| compound | system | method | remark | result |
|---|---|---|---|---|
| 1:1 complex formation in water (Ge(OH)4 + C2H2O4 ⇄ Ge(C2O4)(OH)2(H2O)2) | ligand, in any protonation state: oxalate | ωB97M-V/C-PCM//B3LYP-D4 with no outer waters | not checked against measurements, and ωB97M-V/SMD's mean absolute error on binding constants is 8.1 log units | log10 of the equilibrium constant at 25 °C -3.7 |
| Pca21-phase Hf0.5Zr0.5O2 with scandium on 6.25% of its cation sites, 1.56% of its O sites vacant to compensate and a further 3.12% vacant without compensation | stress-free, one quasi-random Hf15Zr15Sc2O61 cell, uniform polarization reversal with oxygen crossing the cation planes, through Pbcm | r²SCAN+rVV10 | not checked against measurements | switching barrier 145.7 meV per formula unit; energy of the reversed state relative to the start, with the dopants left in place 16.3 meV per formula unit; spontaneous polarization (half the charge switched along c) 66.5 μC/cm² |